First-principles data

compound & space group & system & functional & remark & result \\
\hline
a-GaZnO (Ga:Zn = 1:2) & - & O atom (bonded to 1 Ga and 2 Zn; 2.62 Å from the defect) at an O vacancy holding two H (charge 0; as two H on metals; the missing O was bonded to 1 Ga and 3 Zn; nearest metals Ga at 1.7 Å, Zn at 2.2 Å, Zn at 2.4 Å, Zn at 2.5 Å and Zn at 3.3 Å) & DFT (r2SCAN) & not checked against measurements; a learned potential made the glass; includes a lasting rearrangement of the glass; with the core hole its sign may differ & initial-state O 1s binding-energy shift (relative to its element's mean in the defect-free film) -0.28 eV; initial-state O 1s binding-energy shift (relative to the same atom without the defect) 0.14 eV \\
SiH2I adsorbed on Co/Si-terminated CoSi(100) precovered with 5.1 I per nm² & - & 1.17 nm² cell & rev-vdW-DF2 & this method missed its lab check on clean surfaces; the search may have missed a lower arrangement of the layer & formation energy (against SiH4(g), HI(g) and H2(g)) -0.66 eV; change in adsorption energy from the clean surface (positive if weaker) 2.07 eV \\
H atom in an interstitial position near the boundary between nitrided SiO2 and 4H-SiC polar faces & - & 0.2 Å into the amorphous SiO2 from interface 2, the C face, (000-1), of 4H-SiC against nitrided SiO2, bonded to 1 N at charge +1, bonded to 1 C at charge -1, Fermi level at the VBM of 4H-SiC, against H2 molecules & DFT (r2SCAN) & one site in one model; not checked against measurements & formation energy (charge +1) -1.16 eV \\
TaN & P-62m & Li on Ta's site, the lowest of the inequivalent sites & optB86b-vdW on r2SCAN geometries & not checked against measurements; may not be converged with the cell's size & solution energy (against bulk Li and bulk Ta) 0.66 eV \\
monoclinic HfO2(001) hydroxylated to 7.6 bridged OH groups/nm² & - & F atom (bonded to Mo, and to Hf of the surface) of intact adsorbed MoF6, coverage 0.95 per nm² & r2SCAN+rVV10 & at best metastable, as a reacted form is lower & bond length F-Mo 2.11 Å; bond length F-Hf (to the surface) 2.16 Å; height above the adsorbate-free surface's top heavy atom 0.9 Å \\
amorphous In-Ga-Zn-O (In:Ga:Zn = 1:2:1) & - & O atom (bonded to 2 Ga and 2 Zn; 3.10 Å from the defect) at an O vacancy (charge 0; the missing O was bonded to 1 In and 2 Ga; nearest metals Ga at 1.6 Å, In at 1.9 Å, Ga at 2.4 Å, Zn at 2.8 Å and In at 3.6 Å) & HSE06 on r2SCAN geometries & such values missed their lab check; a learned potential made the glass & quadrupole coupling C_Q of ¹⁷O -1.48 MHz \\
Y2O3(111) (bixbyite, hydroxylated, 3.1 bridging OH/nm²) & - & band of the Mo-Cl stretch of Cl bonded to Mo (mixed with the skeletal bend at Mo bonded to Cl and three O; one mode per cell) at the reacting site after the step O-H* + MoO2Cl2 → O-MoO2Cl* + HCl, 1.9 nm² cell & r2SCAN+rVV10 & the product may have lower forms & mean length of the stretching bonds 2.268 Å; Cartesian force constant between the bond's two atoms (along the bond) 16.0 eV/Å²; share of the named motion in the band 72 % \\
formation of SiH3* and iPr-amd* from SiH3N(C(CH3)(NCH(CH3)2))(CH(CH3)2)* on the CoSi2(110) surface terminated by Co and Si atoms & - & iPr-amd: N,N'-diisopropylacetamidinate & r2SCAN+rVV10//rev-vdW-DF2 & not checked against measurements; a lower, chelated state may have been missed & reaction energy (each species adsorbed separately) -1.87 eV \\
reaction HBr + Zn(OH)(SH)(H2O)2 → H2S + ZnBr(OH)(H2O)2 in aqueous solution & - & undissociated molecules at 1 mol/L in pure water, no explicit solvent & ωB97M-V/SMD//B3LYP-D4 & checked against only a few measurements & Gibbs energy of reaction at 25 °C -71.1 kJ/mol; electronic energy of reaction -72.8 kJ/mol \\
tetragonal (P42/nmc) Hf0.5Zr0.5O2 with Eu on 12.5% of the cation sites and compensating vacancies on 3.12% of the O sites & - & stress-free, one quasi-random Hf14Zr14Eu4O62 cell & r2SCAN+rVV10 & the tetragonal cell is distorted, and is tetragonal only on average; nearer to cubic than to tetragonal & mean Bader charge of Eu 2.22 e; mean Bader charge of Hf 2.73 e; mean Bader charge of Zr 2.69 e; mean Bader charge of O -1.37 e \\
gas-phase proton-transfer reaction WH3F3 + H2 → WH4F2 + HF & - & - & transition-state theory with Eckart tunneling on PBE0-D3(BJ)//ωB97X-D3(BJ) & the same calculation in ωB97M-V missed its lab check on rates & log10 of the rate constant in cm³ molecule⁻¹ s⁻¹ (100 °C, high-pressure limit) -27.6; log10 of the rate constant in cm³ molecule⁻¹ s⁻¹ (200 °C, high-pressure limit) -24.3; log10 of the rate constant in cm³ molecule⁻¹ s⁻¹ (300 °C, high-pressure limit) -22.2; log10 of the rate constant in cm³ molecule⁻¹ s⁻¹ (400 °C, high-pressure limit) -20.7 \\
InGaZnO4 & #10 & W-for-In substitution next to F in an interstitial position, Ga and Zn ordered in rows, charge +1, spin 1/2, on the In site with 6 O at a mean 2.19 Å, about Cs symmetry, nucleus: O with 1 W at 2.02 Å, 1 Zn at 2.08 Å and 2 In at 2.23 to 2.24 Å, 2.02 Å from the atom with the most spin, mean of 2 alike & DD-PBE0 on HSE06 geometries & sensitive to the k-mesh & isotropic ¹⁷O hyperfine coupling a -4.89 MHz; axial ¹⁷O hyperfine coupling b (A∥ = a + 2b) -5.35 MHz; quadrupole coupling eQVzz/h of ¹⁷O 1.57 MHz; net spin on the atom (in its Voronoi cell) 0.049 electrons \\
Ir & #225 & triangular iridium adatom island (15 atoms) on the (111)-oriented surface, unreconstructed, one layer high on the crystal's own sites, 6×6 cell, bounded by A steps (square microfacets) & DFT-PBEsol & - & work function 5.23 eV \\
monoclinic ZrO2 & #14 & Nb-for-Zr substitution next to a native O interstitial, charge -2, spin 1/2, about C1 symmetry, nucleus: Zr with 8 O at 2.08 to 2.52 Å, 3.39 Å from the atom with the most spin & hybrid DFT (HSE06) & hardly checked against measurements for such a metal; the isotropic part is numerically unsure by about 3 MHz; the isotropic part lacks core polarization & isotropic ⁹¹Zr hyperfine coupling a -12.2 MHz \\
a-ZrF4 & - & reaction Zr(NMe2)* + F* + HNMe2(g) → Zr(NMe2)2* + HF(g) at a top Zr atom (originally bonded to 6 F), 1.39 nm² cell & ωB97M-V//r2SCAN+rVV10 & not checked against measurements; a state may be metastable; one site of one small amorphous model & reaction energy of the ligand's uptake 1.16 eV \\
an extra Ti atom in amorphous Si4O5N2 & - & charge +1, mean over cells & r2SCAN+rVV10 on r2SCAN geometries & not checked against measurements; a learned potential made the glass; an electronic state is unsure; a saddle is unconfirmed & barrier to migrate 10 Å from its lowest site 2.60 eV \\
Cr at the Ru(0001)/TiN(111) coincidence interface with N-terminated TiN & - & one solute atom per 1.01 nm², matched at 16:13 surface cells, rotated by 13.9°, TiN strained by 0.3% and 0.3% & RPBE & the same calculation in r2SCAN missed its lab check; an idealized interface, with no sites tried inside the TiN & Rice-Wang change in the work of separation per solute atom (negative if embrittling) (solute on the Ru fracture surface) 0.41 eV \\
CCHCH2CHCCH2CH2CO* dissociation to CCHCH2CHCCHCH2CO* + H* at the (111) surface of platinum & - & - & r2SCAN+rVV10//rev-vdW-DF2 & the same calculation in rev-vdW-DF2 missed its lab check & activation barrier from the adsorbed reactant 0.96 eV \\
S transport along the Σ5 (001) twist grain boundary in fcc Rh & - & - & RPBE & the same calculation in r2SCAN missed its lab check & migration barrier of the pair of substitutional S and a vacancy on Rh sites (along [310]) 0.82 eV; migration barrier of the pair of substitutional S and a vacancy on Rh sites (along [-130]) 0.85 eV; migration barrier of the S interstitial or interstitialcy (along [310]) 0.89 eV; migration barrier of the S interstitial or interstitialcy (along [-130]) 0.87 eV \\
P-4m2 GaAlAs2 with 3.4×10²⁰ Mg atoms/cm³ occupying 3.12% of the Al positions & - & ordered alloy, periodic array of neutral dopants, at the undoped r2SCAN lattice, no spin-orbit coupling & DFT (r2SCAN) & the same calculation in HSE06 missed its lab check & optical effective mass along c (undoped host with as many holes in rigid bands) 0.465 m_e; optical effective mass perpendicular to c (undoped host with as many holes in rigid bands) 0.469 m_e \\
clean Au(111) single-crystal surface & - & ordered monolayer of the carboxylic acid C3H6O2 (R-COOH → RCOO* + ½ H2, R = ethyl) & BEEF-vdW on rev-vdW-DF2 geometries & not checked against measurements; without the herringbone reconstruction; a small difference, which magnifies errors & reaction energy per added molecule (on going from 3.92 to 4.58 per nm², negative if favourable) -0.2 eV; reaction energy per added molecule (on going from 4.58 to 5.49 per nm², negative if favourable) 1.1 eV \\
NH2/NH-terminated amorphous Si3N4 (4.3 NH2/nm², 4.3 NH/nm²) & - & band of the C-H stretch of CH3 bonded to N (the 2nd highest in wavenumber of 3 such; one mode per cell) at the reacting site after the step N-H* + Hf(NMe2)4 → N-Hf(NMe2)3* + HNMe2, 1.2 nm² cell & DFT-PBEsol & not checked against measurements; one small patch, and a learned potential made the glass; the product may have lower forms & infrared intensity (per cell, field normal to the surface) 1.0 km/mol \\
amorphous In-Ga-Zn-O (In:Ga:Zn = 4:1:1) & - & O atom (neighbours In at 2.17 Å (which has 6 O), In at 2.19 Å (6 O), In at 2.35 Å (6 O), In at 2.40 Å (5 O); 3.86 Å from the defect) at an O vacancy (charge 0; the missing O was bonded to 4 In; nearest metals In at 1.8 Å, In at 2.0 Å, In at 2.4 Å, In at 2.7 Å and In at 3.6 Å) & DFT (r2SCAN) & such values missed their lab check; a learned potential made the glass; it may ionize in a larger cell & quadrupole coupling C_Q of ¹⁷O 2.19 MHz; field-gradient asymmetry η 0.80 \\
an O vacancy near the interface of Al2O3 on In-terminated InP(001) & - & 0.1 Å into the amorphous Al2O3 from interface 1, the upper cation-terminated (001) face of InP against Al2O3, total charge 0, reaction: the O vacancy + H2 → 2 H on its cations & RPBE & one path at one site in one model; not checked against measurements & energy of the initial state relative to the neutral site alone and H2 in the gas 1.16 eV; energy of the transition state relative to the neutral site alone and H2 in the gas 2.11 eV \\
adsorbed CH3 on Si(111):H with every surface Si site bearing one H & - & coverage 0.87 per nm², intact & ωB97M-V//r2SCAN+rVV10 & not checked against measurements; at best metastable, as a reacted form is lower in r2SCAN+rVV10; a bond of the surface opens & adsorption energy (negative if bound) -0.57 eV \\
a-InGaO (In:Ga = 3:1) & - & O atom (bonded to 3 In and 1 Ga; 2.36 Å from the defect) at interstitial H (charge -1; as H on metal; nearest metals In at 1.8 Å, In at 1.9 Å, Ga at 2.8 Å, In at 3.1 Å and In at 3.4 Å) & DFT (r2SCAN) & such values missed their lab check; a learned potential made the glass; usually not the lowest form at this charge & quadrupole coupling C_Q of ¹⁷O 3.03 MHz; field-gradient asymmetry η 0.84 \\
clean (11-20) surface of the 4H polytype of SiC & - & surface C atom (bonded to H and 3 Si; level with the adsorbate-free surface's top heavy atom) beside reacted H2S (split into SH (on Si) and H (on C)), coverage 0.93 per nm² & HSE06 ΔSCF on r2SCAN+rVV10 geometries & its lab check passed, but had no case like this; other products may be lower & core-level C 1s binding energy (from the vacuum level of the adsorbate-free surface, calibrated to one measured line) 288.62 eV; core-level C 1s binding-energy shift (relative to the substrate's own line) 0.73 eV \\
La2Si2O7 (amorphous) & - & one H2 molecule, at one cell's lowest site, centred 2.39 Å from the nearest atom of the undisturbed glass, closest contact H to O 2.21 Å & rev-vdW-DF2 on r2SCAN+rVV10 geometries & not checked against measurements; a learned potential made the glass & solution energy (from the free gas, negative if bound) 0.15 eV \\
O vacancy close to the Si(001)/Si2N2O interface & - & 0.3 Å into the amorphous Si2N2O from interface 1, at a site bonded to 2 Si & DFT (r2SCAN) & one site in one model; shallow levels aren't counted; includes a wider rearrangement of the stack & stable charge across the gap of Si 0.00 e \\
regular Si-O bonding site near the all-amorphous interface of Al2O3 on SiO2 & - & 0.4 Å into the amorphous Al2O3 from interface 1, total charge 0, reaction: Si-O + H2 → Si-H + H-O & r2SCAN + harmonic transition-state theory & one path at one site in one model; more than one step, with one saddle converged; only H's modes are counted, with one too many at the saddle; no tunnelling; not checked against measurements & kinetic isotope effect on the forward rate, hydrogen over deuterium (at 125 °C) 1.0; kinetic isotope effect on the forward rate, hydrogen over deuterium (at 400 °C) 1.2; kinetic isotope effect on the reverse rate, hydrogen over deuterium (at 125 °C) 2.5; kinetic isotope effect on the reverse rate, hydrogen over deuterium (at 400 °C) 1.7 \\
pristine (10-10) face of GaN & - & ordered monolayer of the thiol C6H5F9S (R-SH → RS* + H*, R = 1H,1H,2H,2H-perfluorohexyl, H* on a surface anion) & optB88-vdW on rev-vdW-DF2 geometries & not checked against measurements; a small difference, which magnifies errors & reaction energy per added molecule (on going from 2.03 to 2.43 per nm², negative if favourable) -3.0 eV; reaction energy per added molecule (on going from 2.43 to 3.04 per nm², negative if favourable) -3.6 eV \\
interstitial Cu atom in the vicinity of the a-Al2O3/a-InGaZn4O7 interface & - & 1.8 Å into the amorphous Al2O3 from interface 1, bonded to 4 O at charge +3, bonded to 4 O at charge +1 & hybrid DFT (HSE06) & one site in one model & net spin moment (charge state +1) 0.00 μB; length of the Cu atom's shortest bond, to O (charge state +1) 1.919 Å; intrinsic atomic orbital (IAO) charge of the Cu atom (charge state +1) 0.83 e \\